K2NbCl6 (P4/mnc), Br substituting for Cl (1-fold site), 1 in 24
functional: AM05
remark: doubtful: it includes the strain energy of another functional's geometry
substitution energy: 0.40 eV

cubic TiRhCuSn (F-43m), Zr replacing Ti (ZrTi), on 1 of 8 sublattice sites
functional: HSE06
remark: doubtful: it includes the strain energy of another functional's geometry
substitution energy: -0.35 eV

rhombohedral UB2C (R-3m), S replacing C (SC), on 1 of 6 sublattice sites
functional: LDA
remark: doubtful: it includes the strain energy of another functional's geometry
substitution energy: 0.90 eV

tetragonal BaCo2Si2 (I4/mmm), Ga replacing Si (GaSi), on 1 of 10 sublattice sites
functional: PBEsol
substitution energy: 0.76 eV

rhombohedral Cd4HgSTe4 (R3m), Se replacing S (SeS), on 1 of 4 sublattice sites
functional: r²SCAN
substitution energy: -0.09 eV

cubic LiZrRhSn (F-43m), Pd replacing Rh (PdRh), on 1 of 8 sublattice sites
functional: r²SCAN
substitution energy: 1.31 eV

PuGa3 (P63/mmc), Pb substituting for Ga, 1 in 18
functional: MS1
remark: not the ground state; doubtful: it includes the strain energy of another functional's geometry
substitution energy: 0.89 eV

trigonal Zr6PtSb2 (P31m), As replacing Sb (AsSb), on 1 of 12 sublattice sites
functional: r²SCAN
substitution energy: -0.54 eV

Pd2InS3 (P-3m1), Sn substituting for In, 1 in 6
functional: r²SCAN+rVV10
substitution energy: 0.45 eV

K3PtH5 (P4/mbm), Li substituting for Pt, 1 in 4
functional: SCAN
remark: doubtful: it includes the strain energy of another functional's geometry
substitution energy: 3.82 eV

rhombohedral YSc2AlO6 (R3), Sn replacing Al (SnAl), on 1 of 4 sublattice sites
functional: PET-OMat-S (machine-learned potential)
substitution energy: 3.88 eV

cubic TiRuRhAl (F-43m), Zn replacing Al (ZnAl), on 1 of 8 sublattice sites
functional: vdW-DF-cx
remark: doubtful: it includes the strain energy of another functional's geometry
substitution energy: 1.42 eV

α-TiCr2, La replacing Ti (LaTi), on 1 of 8 sublattice sites
functional: r²SCAN
substitution energy: 3.84 eV

fergusonite LaNbO4 (C2/c), Fe substituting for Nb, 1 in 4
functional: PBEsol
remark: doubtful: the cells may differ in a second way, such as a distortion that only some of them made, so their differences needn't come from the stated change
substitution energy: 6.83 eV

VMnAl2 (P4/mmm), Re substituting for Mn, 1 in 8
functional: MACE-MPA-0 (machine-learned potential)
substitution energy: 0.35 eV

orthorhombic MoRh2 (Pnma), Pt replacing Rh (PtRh) (site 1 of 2), on 1 of 16 sublattice sites
functional: HSE06
remark: doubtful: it includes the strain energy of another functional's geometry
substitution energy: -0.09 eV

orthorhombic Ca2AgSi3 (Fmmm), As replacing Si (AsSi) (site 2 of 2), on 1 of 12 sublattice sites
functional: LDA
remark: doubtful: it includes the strain energy of another functional's geometry
substitution energy: -0.24 eV

hcp Fe (P63/mmc), Sn substituting for Fe, 1 in 36
functional: r²SCAN
remark: doubtful: the cells may be in different spin or electronic states, so their differences needn't come from the stated change
substitution energy: -16.82 eV

cubic Laves phase YCo2 (Fd-3m), Zr substituting for Y, 1 in 8
functional: r²SCAN
substitution energy: -0.23 eV

orthorhombic TiPdSi (Pnma), Ga replacing Si (GaSi), on 1 of 16 sublattice sites
functional: r²SCAN+D3(BJ)-ATM
substitution energy: 0.82 eV

post-perovskite MgGeO3 (Cmcm), Si substituting for Mg, 1 in 6
functional: HSE06
remark: doubtful: it includes the strain energy of another functional's geometry
substitution energy: 4.45 eV

trigonal Cd2ZnSe3 (P3m1), Ga replacing Cd (GaCd) (site 2 of 2), on 1 of 8 sublattice sites
functional: HSE06
substitution energy: 1.18 eV

hexagonal NbSe2 (P6_3/mmc), Si replacing Se (SiSe) (site 2 of 2), on 1 of 32 sublattice sites
functional: optB88-vdW
remark: doubtful: it includes the strain energy of another functional's geometry
substitution energy: 2.42 eV

hR24-WB3, C replacing B (CB), on 1 of 24 sublattice sites
functional: HSE06
remark: doubtful: it includes the strain energy of another functional's geometry
substitution energy: 1.58 eV